{"compound": "BaO₃Sr₂", "space_group": "P3̄m1", "system": "nitrogen at the oxygen position (N_{O}), Wyckoff position 2d (1/3, 2/3, 0.82)", "method": "hybrid DFT (HSE06)", "acceptor level (1−/0) above Ev [eV]": 2.52, "acceptor level (1−/0) below Ec [eV]": 1.64}
{"compound": "NaIn", "space_group": "Fd-3m", "system": "(110) surface, ending in NaIn over NaIn", "method": "DFT (r2SCAN)", "specific surface energy [J m-2]": 0.5}
{"compound": "AgCuGa₂O₄(101̄1) surface", "space_group": "P6̄m2", "system": "terminated by half a layer of Ga over O, from the bulk band edges", "method": "hybrid DFT (HSE06)", "VBM depth below vacuum [eV]": 4.8}
{"compound": "m-hafnium oxide", "system": "lithium-nitrogen pair (Liᵢ–N_{O})", "method": "hybrid DFT (HSE06)", "remark": "N_O–Li_i(+5) may not be converged", "transition level (3+/5+) above Ev [eV]": 1.32, "transition level (3+/5+) below Ec [eV]": 4.37}